A freestanding 1.14 nm (001) film of P1 Ta1 (space group I4$_{1}$md, #109) (8-atomic-layer asymmetric slab, ordered H adsorption on the Ta-terminated top side at 9 × 10¹⁴ atoms/cm², 300 K, conduction along the high-conductance in-plane <100> axis) was studied in r²SCAN (remark: not checked against measurements; for the clean film: magnetic here, unlike the bulk, perhaps spuriously; for the clean film: functionals differ widely on its moments), where its ratio to the clean film's ballistic conductance (along the same crystal direction) equals 1.38.